Simulation summary

1. trigonal SrGaGeH in P3m1, #156, at the lattice parameters of CaGaGeH: PET-OMat-S (machine-learned potential) (remark: without LO-TO splitting) highest optical phonon frequency at Γ 1180 1/cm
2. tetragonal ordered GaP$_{0.5}$Sb$_{0.5}$ in P$\bar{4}$m2, #115, P$\bar{4}$m2 atomic arrangement with 33% mixed pairs: DFT-PBEsol calculated band gap 0.3 eV
3. TiBiRu2O6 in R3: revPBE total DOS at the Fermi energy 1.090 states/eV per atom
4. trigonal Cu$_{6}$S$_{5}$Se in P3m1, #156: DFT-PBEsol mean atomic volume 17 Å3/atom
5. trigonal Sn$_{4}$Ge$_{7}$Si in P3m1, #156: PET-OMAD-S (machine-learned potential) elastic constant C$_{44}$ 19.99 GPa
6. SrAl2TiO6 in R32: SevenNet-l3i5 (machine-learned potential) formation energy per atom -2.8 eV atom⁻¹
7. rhombohedral Sn$_{3}$PtS$_{7}$Se in R3m, #160, ε = +1% along [0001], all other strain components zero: DFT-PBEsol (remark: doubtful) static dielectric constant κ 14
8. trigonal ordered Mg$_{0.5}$Zn$_{0.5}$O in P3m1, #156, under biaxial strain of +3% in the (0001) plane, other dimensions fixed: DFT (LDA) average electron effective mass 0.25 m_0
9. H2SeO4 in P212121, +1% uniaxial strain along [010]: rev-vdW-DF2 calculated band gap 3.2 eV
10. BaAl2ZrO6 in R32: rigid-ion Morse (force field) frequency of the lowest Γ-point optical mode (negative values denote imaginary frequencies) -228.5 1/cm
11. tetragonal ordered PbZr$_{0.5}$Ti$_{0.5}$O$_{3}$ in I4/m, #87: DFT (r2SCAN) (remark: doubtful: it includes the strain energy of another functional's geometry) formation energy per atom -2.7 eV atom⁻¹
12. CaF2-type cobalt disilicide, (001) in-plane biaxial strain of -1%: SevenNet-l3i5 (machine-learned potential) frequency of the lowest Γ-point optical mode (negative values denote imaginary frequencies) 286.9 1/cm